As dangling bond (backed by one Al, one Ga and one In) near the interface of Al2O3 on As-terminated In0.5Ga0.5As(001), 1.0 Å into the In0.5Ga0.5As from interface 2, the lower As-terminated (001) face of In0.5Ga0.5As against Al2O3, total charge 0, reaction: As-H + HF → As-F + H2 | HISS (remark: one path at one site in one model; an end point may not be fully relaxed; the path dips below its start; not checked against measurements) | reaction energy, ΔE: 0.97 eV
gaseous AlCl2(OMe), name: dichloro(methoxo)aluminium | binary-encounter-Bethe (BEB) theory on Hartree-Fock orbitals with an ωB97M-V threshold (remark: not checked against measurements) | total electron impact ionisation cross-section at 100 eV: 12.4 Å² | total electron impact ionisation cross-section at 200 eV: 9.82 Å² | total electron impact ionisation cross-section at 500 eV: 5.73 Å² | total electron impact ionisation cross-section at 1000 eV: 3.46 Å²
one H trapped in an O vacancy in amorphous InGaZnO4, +1 charge state, H–Ga and H–In bond lengths 1.70 and 2.00 Å, shortest H···O distance 2.57 Å | r²SCAN (remark: a learned potential made the glass; this method's wavenumbers just missed their lab check) | largest harmonic wavenumber of the hydrogen vibrations: 1372 1/cm | Bader charge of the hydrogen atom: -0.47 e
amorphous In-Ga-Zn oxide (In:Ga:Zn = 2:2:1), Ga atom (bonded to 4 O at 1.85 to 1.90 Å) (the lower in coupling of 2 such), defect-free, quenched sample 7 | HSE06 on r2SCAN geometries (remark: such values missed their lab check; a learned potential made the glass) | NQCC C_Q for Ga-71: 11.3 MHz